DFT results

| Formula | Symmetry | System | Theory | Remark | Result |
|---|---|---|---|---|---|
| CaNi₂(P₂O₇)₂ | P1, triclinic | - | HSE06 | - | magnitude of the largest Ni magnetic moment within atomic spheres 1.82 μB; magnitude of the largest O magnetic moment within atomic spheres 0.41 μB |
| RbLiBeTe2 | I-4m2 | - | r2SCAN+rVV10 | - | mean Rb Bader volume 28.4 Å^3; mean Li Bader volume 3.4 Å^3; mean Be Bader volume 3.9 Å^3; mean Te Bader volume 49.5 Å^3 |
| PuOCl2 | Immm | - | r2SCAN+rVV10 | - | Cl 3p electron count per atom (filled states) 5.3; mean energy of the filled chlorine 3p states measured from the valence band edge -2.91 eV |
| Ag₂Zn₃Ga₂ | C2/m, monoclinic | - | r²SCAN | - | mean Ag Bader volume 18.4 Å^3; mean Zn Bader volume 14.3 Å^3; mean Ga Bader volume 16.5 Å^3 |
| FeSc₇Cl₁₂ | R3̄, rhombohedral | - | HSE06 | - | magnitude of the largest Fe magnetic moment within atomic spheres 1.10 μB; magnitude of the largest Sc magnetic moment within atomic spheres 0.16 μB |
| KPrP₄O₁₂ | C2/c, monoclinic | - | HSE06 | 4f levels left out | calculated E_g 7.4 eV |
| Zr₅CoZn₄ | P4/mmm, tetragonal | - | r²SCAN | - | imaginary part of the interband dielectric function at 0.5 eV 53; imaginary part of the interband dielectric function at 0.75 eV 42; imaginary part of the interband dielectric function at 1 eV 31; imaginary part of the interband dielectric function at 1.25 eV 25; imaginary part of the interband dielectric function at 1.5 eV 23; imaginary part of the interband dielectric function at 2 eV 25 |
| Ca₂LaAu₆ | P6/mmm, hexagonal | - | r²SCAN | - | reflectance at a wavelength of 450 nm 39 %; reflectance at a wavelength of 550 nm 51 %; reflectance at a wavelength of 633 nm 51 %; reflectance at a wavelength of 650 nm 51 % |
| Na₃AsBr₆ | P2₁/c, monoclinic | - | r2SCAN+rVV10 | - | conduction-band effective mass along b 0.73 m₀; effective mass of conduction electrons along a direction inclined 14° to the reciprocal lattice vector a* 1.6 m₀; electron effective mass along a direction 14° from [001] 4.4 m₀ |
| C13HF9N2 | P-1 | - | r2SCAN+rVV10 shifted to the HSE06 gap | - | refractive index for 589 nm light polarised at an angle of 15° to the a-axis 1.52; refractive index at 30° from [001] at a wavelength of 589 nm 1.93; refractive index for 589 nm light polarised at an angle of 11° to the b-axis 2.05 |
| Pd3Cu2In2 | C2/m | - | r²SCAN | - | absorption cross section per unit volume of a small sphere in water from 400 to 700 nm 29 μm²/μm³; absorption cross section per unit volume of a small sphere in water from 700 to 1350 nm 3.9 μm²/μm³ |
| LaFeRuP₂ | I4̄m2, tetragonal | 99Ru Mössbauer spectrum | r²SCAN | - | δ(Ru) relative to metallic Ru -0.28 mm/s; quadrupolar coupling constant at the Ru nucleus 0.36 mm/s; electric field gradient V_zz at Ru 4.61 ×10²¹ V/m²; η of the EFG at Ru 0.04 |
| TmScGe₂O₇ | C2, monoclinic | - | HSE06 | 4f levels left out | calculated E_g 6.0 eV |
| Na6NiCl8 | Fm-3m | - | r2SCAN+U shifted to the HSE06 gap | - | direct-transition absorption onset at α = 10 × 10⁴ cm⁻¹ 5.19 eV; linear absorption coefficient (direct transitions, 589 nm) 0.00 per μm; theoretical maximum power conversion efficiency of a 0.5 μm thick solar cell from direct absorption 0.0 % |
| MoRh₃Zn₂ | P4/mmm, tetragonal | - | r²SCAN | - | K_0 222 GPa |
| Rb2PmBiS4 | P2/m | - | r2SCAN+rVV10 | - | S 3p electron count per atom (filled states) 4.9; mean energy of the filled sulfur 3p states measured from the valence band edge -1.57 eV |
| Cs₂PaI₅Br | I4mm, tetragonal | - | HSE06 | - | calculated smallest direct gap 3.24 eV |
| Pb₂PaMoO₆ | C2/m, monoclinic | - | r2SCAN+U | - | E_hull 39 meV/atom; mass density 9.30 g/cc; formation enthalpy with spin-orbit coupling -2.325 eV atom⁻¹ |
| Mg₇Bi | P6̄m2, hexagonal | - | r²SCAN | - | Bi 6s electron count per atom (filled states) 1.9; DOS-weighted average of E − E_F over occupied Bi 6s states -11.48 eV; Bi 6p electron count per atom (filled states) 4.6; DOS-weighted average of E − E_F over occupied Bi 6p states -3.37 eV |
| SrSiO3 | R-3c | - | r²SCAN | - | average Bader charge of Sr 1.67 e; average Bader charge of Si 3.31 e; average Bader charge of O -1.66 e |
| La₂Ni₉Si | Cmmm, orthorhombic | - | r²SCAN | - | La 5d electron count per atom (filled states) 2.5; DOS-weighted average of E − E_F over occupied La 5d states -2.90 eV; La 4f electron count per atom (filled states) 0.3; DOS-weighted average of E − E_F over occupied La 4f states -1.88 eV; Ni 3d electron count per atom (filled states) 8.9; DOS-weighted average of E − E_F over occupied Ni 3d states -1.84 eV |
| C₂₀H₁₄CdN₁₆S₂ | P1̄, triclinic | - | r2SCAN+rVV10 | - | second-order elastic constant C44 15.3 GPa; second-order elastic constant C55 12.0 GPa; second-order elastic constant C66 10.3 GPa; second-order elastic constant C14 2.8 GPa; second-order elastic constant C15 -5.1 GPa; second-order elastic constant C16 -2.4 GPa |
| PtInGa2 | Cmcm | - | r²SCAN | - | second-order elastic constant C44 48.7 GPa; second-order elastic constant C55 67.6 GPa; second-order elastic constant C66 25.9 GPa |
| La₂MgPtO₆ | R3̄, rhombohedral | - | HSE06 | - | calculated smallest direct gap 4.00 eV; calculated band gap with SOC 3.99 eV; calculated smallest direct gap including spin–orbit coupling (SOC) 3.99 eV |
| VMoSe₂S₂ | P6̄m2, hexagonal | - | r2SCAN+rVV10 | - | shear modulus μ 31.5 GPa; elastic modulus (E) 77.6 GPa; Poisson ratio 0.23; mass density 5.33 g/cc; bulk modulus (K) 37.4 GPa; elastic anisotropy index Aᵁ 4.6 |
| GdIn₃S₆ | P2₁/m, monoclinic | - | r²SCAN | - | N_V (300 K) 6.9e+19 per cm³; separation of the two highest valence bands in the VBM spin channel 0.27 eV; splitting between the highest spin-up and highest spin-down valence states 0.04 eV |
| Ca5Sn2P6 | Pbam | - | r²SCAN | - | electron effective mass m_e* along the c direction 0.16 m₀; conduction-band effective mass along b 0.39 m₀; electron effective mass along the a axis 0.49 m₀ |
| Mg₂PtAg | Fm3̄m, cubic | - | r²SCAN | - | N(E_F) including spin-orbit coupling 0.30 per eV per atom |
| ScNb₂Ru₃ | P4/mmm, tetragonal | - | r²SCAN | - | electric field gradient V_zz at Sc -0.32 ×10²¹ V/m²; η of the EFG at Sc 0.00; Sc NQCC (absolute value) 1.69 MHz; highest NQR transition frequency for Sc 0.363 MHz; electric field gradient V_zz at Nb 0.80 ×10²¹ V/m²; η of the EFG at Nb 0.00 |
| Pt₃GaB | R32, rhombohedral | - | r²SCAN | - | Pt 5d electron count per atom (filled states) 8.9; DOS-weighted average of E − E_F over occupied Pt 5d states -4.00 eV; Ga 4s electron count per atom (filled states) 1.3; DOS-weighted average of E − E_F over occupied Ga 4s states -6.95 eV; Ga 4p electron count per atom (filled states) 2.0; DOS-weighted average of E − E_F over occupied Ga 4p states -4.23 eV |
| WAs₂ (tungsten diarsenide) | Cmc2₁, orthorhombic | - | r²SCAN | - | hyperbolic bandwidth 0.00 eV; interband ε_2 averaged over 800–2500 nm 19 |
| Pd₅InBi | P4/mmm, tetragonal | - | r²SCAN | - | Bi NQCC (absolute value) 237 MHz; highest NQR transition frequency for Bi 39.5 MHz |